Computed values

| crystal | symmetry | method | result | expt. |
|---|---|---|---|---|
| lanthanum niobium oxide LaNb8O14 | Pbam, no. 55 | r2SCAN | ρ 6.51 g/cc; energy relative to the most stable decomposition products 14 meV atom⁻¹; atomisation energy per atom 6.92 eV per atom; DOS at the Fermi level 0.16 per eV per atom | - |
| titanium niobium carbide TiNb2C2 | C2/c, no. 15 | r2SCAN | ρ 6.64 g/cc; energy relative to the most stable decomposition products 53 meV atom⁻¹; atomisation energy per atom 7.26 eV per atom; DOS at the Fermi level 0.66 per eV per atom | - |
| zirconium nickel phosphide Zr2Ni3P3 | Pnma, no. 62 | r2SCAN | ρ 6.74 g/cc; energy relative to the most stable decomposition products -16 meV atom⁻¹; atomisation energy per atom 5.57 eV per atom; DOS at the Fermi level 0.47 per eV per atom | - |
| MgTi(BO3)2 | R-3 | r2SCAN | ρ 3.47 g/cc; energy relative to the most stable decomposition products 13 meV atom⁻¹; atomisation energy per atom 6.48 eV per atom | - |
| K2AgRhI6 | P-3m1 | r²SCAN+rVV10 | ρ 4.62 g/cc; energy relative to the most stable decomposition products 83 meV atom⁻¹; atomisation energy per atom 2.75 eV per atom | - |
| strontium hafnium titanium oxide Sr4HfTi3O12 | I4mm, no. 107 | HSE06 | ρ 5.78 g/cc; energy relative to the most stable decomposition products 19 meV atom⁻¹ | - |
| Lu2C | R-3m | vdW-DF-cx | ρ 10.01 g/cc; energy relative to the most stable decomposition products -55 meV atom⁻¹; DOS at the Fermi level 0.84 per eV per atom | - |
| intermetallic Pd3PtIn4 | Im-3m, no. 229 | r2SCAN | ρ 11.55 g/cc; atomisation energy per atom 3.99 eV per atom; DOS at the Fermi level 0.31 per eV per atom | - |
| intermetallic Ca5Ag2Bi | I4/mcm, no. 140 | r2SCAN | ρ 4.26 g/cc; energy relative to the most stable decomposition products 25 meV atom⁻¹; atomisation energy per atom 2.80 eV per atom; DOS at the Fermi level 0.50 per eV per atom | - |
| calcium bismuth antimonide Ca5Bi2Sb2 | Cmce, no. 64 | r²SCAN+rVV10 | ρ 5.13 g/cc; energy relative to the most stable decomposition products 13 meV atom⁻¹; atomisation energy per atom 3.51 eV per atom; DOS at the Fermi level 0.22 per eV per atom | - |
| intermetallic Cr8Ru | I4/mmm, no. 139 | r2SCAN | ρ 7.34 g/cc; energy relative to the most stable decomposition products 49 meV atom⁻¹; atomisation energy per atom 3.75 eV per atom; DOS at the Fermi level 0.26 per eV per atom | - |
| CaSn5O11 | Cmcm | r2SCAN | ρ 5.74 g/cc; energy relative to the most stable decomposition products 109 meV atom⁻¹; atomisation energy per atom 4.87 eV per atom | - |
| AgSbTeO6 | P-31c | r2SCAN | ρ 6.07 g/cc; energy relative to the most stable decomposition products -28 meV atom⁻¹; atomisation energy per atom 3.81 eV per atom | - |
| sodium lithium zinc selenide NaLiZnSe2 | P3m1, no. 156 | r2SCAN | ρ 4.02 g/cc | - |
| scandium germanide Sc3Ge | P4_2/n, no. 86 | r2SCAN | ρ 3.93 g/cc; energy relative to the most stable decomposition products 41 meV atom⁻¹; atomisation energy per atom 4.56 eV per atom; DOS at the Fermi level 0.93 per eV per atom | - |
| CaMnSi2O6 | C2/c | r²SCAN+U | ρ 3.55 g/cc | density = 3.56 g/cm³ (johannsenite) |